PBE+D3(BJ) run on In2Ga3AlP6 (P3m1) finished: calculated energy gap = 0.9 eV
GGA-PBE run on AgSb2Au (No. 65) finished: calculated energy gap = 0.0 eV
r2SCAN meta-GGA run on cubic caesium lead fluoride, +1% (001) biaxial strain finished: calculated energy gap = 3.2 eV
PBE0 run on Al2Se2ClBr (No. 25), -2.4% (001) biaxial strain finished: calculated energy gap = 2.4 eV